DFT results

Task: estimate the rev-vdW-DF2 result for *Ni(PF3)4 decomposition to *Ni(PF3)3 + *PF3 over the Ni/Si-terminated (010) facet of NiSi (lattice constants b < a < c) (remark: this method puts whole depositions too far uphill; the surface itself rearranges).
Answer: reaction energy (each species adsorbed separately) -1.52 eV

Q: What does r2SCAN-D4/SMD//B3LYP-D4 give for Ge–O bond cleavage by HCl in the germanium silicate cluster model GeF3-OSi(OH)3 in aqueous solution (3 extra explicit H2O, [preassociated etchant] = 1 M, associative alternative to the lowest-energy path found) (remark: this method missed its lab check; rough, as a constrained structure stands in for a saddle)?
A: The Gibbs energy barrier at 25 °C (largest rise from the reactants or any minimum reached first) is 30.3 kJ/mol.

Task: estimate the HSE06 ΔSCF on r2SCAN geometries result for an O atom (neighbours Zn at 1.93 Å (which has 4 O), Zn at 1.97 Å (4 O), Zn at 2.03 Å (4 O), In at 2.14 Å (5 O); 2.63 Å from the defect) at interstitial H (charge -1; as H on metal; nearest metals In at 1.8 Å, Zn at 1.8 Å, Zn at 2.8 Å, Zn at 2.9 Å and Zn at 3.0 Å) in amorphous oxide of In and Zn in the atomic ratio 1:5 (remark: not checked against measurements; a learned potential made the glass; usually not the lowest form at this charge; without the cell's charged background, about 0.2 eV higher per unit of positive charge).
Answer: core-level O 1s binding-energy shift (relative to its element's mean in the defect-free film) -0.24 eV

Task: estimate the DD-PBE0 on HSE06 geometries result for the V_Al–Ge_Al pair in Al1 N1 (charge -1, spin 1/2, about Cs symmetry, nucleus: Al with 4 N at 1.87 to 1.93 Å, 1.87 Å from the atom with the most spin, mean of 2 alike) (remark: the isotropic part lacks core polarization).
Answer: isotropic ²⁷Al hyperfine coupling a -28.3 MHz and axial ²⁷Al hyperfine coupling b (A∥ = a + 2b) 0.94 MHz

Q: What does HSE06 on r2SCAN+rVV10 geometries give for wurtzite-type AlN with beryllium substituted on 16.7% and zirconium on 16.7% of the cation sites (σ = 0, Al32Be8Zr8N48 SQS (one configuration), lowest path found for P reversal of 48 f.u., no constraint on the path) (remark: not checked against measurements)?
A: The switching barrier is 37.4 meV per formula unit.

Q: What does LAK on r2SCAN geometries give for a Ga atom (with a share of the trapped electrons; neighbours O at 1.89, 1.97 and 2.02 Å; H at 2.05 Å; nearest metal Ga at 2.40 Å; 1.69 Å from the defect) at an O vacancy holding one H (charge -1; as H on metal; the missing O was bonded to 1 In and 2 Ga; nearest metals Ga at 1.7 Å, Ga at 2.1 Å, Ga at 2.5 Å, In at 3.2 Å and In at 3.4 Å) in In-Ga-Zn oxide (amorphous, 1:2:1 metal atomic ratio) (remark: such values missed their lab check; a learned potential made the glass; metals trap two of the electrons, and in HSE06 such forms are almost never as stable as charge +1; includes a lasting rearrangement of the glass)?
A: The quadrupole coupling C_Q of ⁷¹Ga is -34.1 MHz and the field-gradient asymmetry η is 0.26.

Q: What does r2SCAN on HSE06 geometries give for the Rh_i defect in β-Si3N4 (charge -2, spin 1/2, about C3h symmetry, nucleus: N with 3 Si at 1.73 to 1.74 Å, 6.0 Å from the atom with the most spin, mean of 6 alike) (remark: this charge is never the stable one; in a test radical the isotropic part was over 25% off the all-electron value)?
A: The isotropic ¹⁴N hyperfine coupling a is 1.74 MHz and the axial ¹⁴N hyperfine coupling b (A∥ = a + 2b) is 0.09 MHz.

Q: What does PBE0-D3(BJ)//ωB97X-D3(BJ) give for the gas-phase dissociative electron attachment e⁻ + NiH(iPr-amd) → Ni(iPr-amd) + H⁻ (iPr-amd: N,N'-diisopropylacetamidinato) (remark: not checked against measurements)?
A: The thermochemical threshold energy at 0 K is 2.00 eV.

Q: What does PBEsol ΔSCF on r2SCAN+rVV10 geometries give for a Cl atom (in C2H5Cl3Ta; bonded to Ta; accepting an H bond from O; one of 3 alike) of the adsorbed product of the step O-TaCl4* + BEt3 → O-TaEtCl3* + BEt2Cl (earlier: TaCl5 binds at O-H and loses Cl as HCl) on OH-terminated α-cristobalite SiO2(101) bearing 4.9 single Si–OH groups per square nanometer (adsorbate coverage of 0.61 per nm²) (remark: not checked against measurements; the product may have lower forms)?
A: The core-level Cl 2p3/2 binding-energy shift (relative to Cl bonded to Ta in gaseous TaCl5, a mean over 5 such atoms) is -1.04 eV.

Q: What does HSE06-D3(BJ)//r2SCAN+rVV10 give for a neutral Be atom on Ga's site in bare GaP(110) (1.25 nm² simulation cell) (remark: r2SCAN+rVV10 missed its lab check; its electronic state is in doubt)?
A: The segregation energy from the sixth atomic layer to the top atomic layer (negative if favourable) is -0.27 eV, the segregation energy from the sixth atomic layer to the second atomic layer (negative if favourable) is -0.02 eV, the segregation energy from the sixth atomic layer to the third atomic layer (negative if favourable) is -0.06 eV and the segregation energy from the sixth atomic layer to the fourth atomic layer (negative if favourable) is -0.04 eV.

Task: estimate the r2SCAN+rVV10 + spin-orbit coupling result for Te on S's site beside a vacancy of S across the layer in free-standing monolayer 2H-WS2 (remark: such values missed their lab check).
Answer: transition level above valence band (0/-1) 1.59 eV, transition level below conduction band (0/-1) 0.13 eV and transition level relative to the vacuum level (0/-1) -4.14 eV

Q: What does ωB97M-V//ωB97X-D3(BJ) give for the gas-phase dissociation Sn(Me-amd)2⁺ → Sn(Me-amd)⁺ + Me-amd (Me-amd: N,N'-dimethylacetamidinato) (remark: not checked against measurements)?
A: The dissociation energy at 0 K is 2.10 eV.

Task: estimate the HSE06 result for an O atom (bonded to 2 Al at 1.69 to 1.71 Å with an angle of 121°; 3.2 Å from the defect's centre; 2.4 Å into the amorphous Al2O3 from the interface) at a Si dangling bond (backed by two Si and one O) (charge 0; spin moment 1 μB; 0.6 Å into the Si from the interface) in a stack of (001)Si/Al2O3 structure (remark: one small model of the interface).
Answer: intrinsic-atomic-orbital (IAO) charge of O (ground state) -0.93 e

Q: What does BEEF-vdW on rescaled rev-vdW-DF2 geometries give for subsurface B interstitial at the Si-terminated ZrSi2(021) surface (c < a < b, 1.6 B nm⁻², lowest-energy position down to 2.58 Å below the surface) (remark: the same calculation in rev-vdW-DF2 missed its lab check on pure metals; metastable, as a structure with a displaced host atom lies lower)?
A: The absorption energy (B taken from gaseous BH3 minus 3/2 H2, negative if exothermic) is 0.25 eV and the energy relative to B on the surface is 0.84 eV.

Q: What does r²SCAN give for the Pd_Ta defect in B-Ta2O5 (C2/c, No. 15) (remark: this charge state isn't settled)?
A: The distance from the Pd atom to its nearest neighbour, O (charge +2) is 1.90 Å, the displacement of the Pd atom from the lattice site (charge +2) is 0.19 Å, the distance from the Pd atom to its nearest neighbour, O (charge +1) is 1.91 Å, the displacement of the Pd atom from the lattice site (charge +1) is 0.19 Å, the distance from the Pd atom to its nearest neighbour, O (charge 0) is 1.92 Å and the displacement of the Pd atom from the lattice site (charge 0) is 0.18 Å.

Task: estimate the B3LYP-D4/C-PCM result for the second TS of Si-O bond breaking in the low-k organosilicate model cluster Si(CH3)(OH)2-OSi(OH)3 by H2F3⁻ in aqueous solution (3 further explicit waters, etchant at 1 mol/L, associative path; at this point: H transfer).
Answer: Si-O distance (bond to the leaving group) 1.920 Å and magnitude of the imaginary frequency 168 cm-1